First-principles data

r2SCAN+U+rVV10 predicts that ClCuH3O3Zn in P21/m has an electrons per atom (filled shells, Cu 3d) of 9.2, a band centre from the valence band top (filled shells, Cu 3d) of -3.30 eV, an electrons per atom (filled shells, Zn 3d) of 10, a band centre from the valence band top (filled shells, Zn 3d) of -4.32 eV, an electrons per atom (filled shells, O 2p) of 5.2 and a band centre from the valence band top (filled shells, O 2p) of -3.87 eV. DFT (r2SCAN) gives Hf2Mn7 in C2/m an electrons per atom (filled shells, Hf 5d) of 3.3, a band centre from the Fermi level (filled shells, Hf 5d) of -2.06 eV, an electrons per atom (filled shells, Mn 3d) of 5.7 and a band centre from the Fermi level (filled shells, Mn 3d) of -2.74 eV. DFT (r2SCAN) gives O8PmS2Tl in C2/m an electrons per atom (filled shells, S 3p) of 1.2, a band centre from the valence band top (filled shells, S 3p) of -5.94 eV, an electrons per atom (filled shells, O 2p) of 4.8 and a band centre from the valence band top (filled shells, O 2p) of -2.62 eV. DFT (r2SCAN) gives BiAuOSe in P21 an electrons per atom (filled shells, Bi 6s) of 1.8, a band centre from the valence band top (filled shells, Bi 6s) of -9.71 eV, an electrons per atom (filled shells, Bi 6p) of 1.6, a band centre from the valence band top (filled shells, Bi 6p) of -4.28 eV, an electrons per atom (filled shells, Au 5d) of 9.6 and a band centre from the valence band top (filled shells, Au 5d) of -3.23 eV.